DFT results

Within r2SCAN+rVV10, the etch step *InCl + HCl(g) → *InCl-Cl + H (on 1 As) (HCl splitting its H-Cl bond; once the site has reacted with 1 HCl) on bare In0.5Ga0.5As(110) (1.46 nm² cell) (remark: the alloy is an ordered stand-in; the saddle covers only a later part of the step) is found to have a In-Cl distance at the transition state (a bond that the reaction forms) of 2.73 Å and a Cl-H distance at the transition state (a bond that the reaction breaks) of 1.48 Å.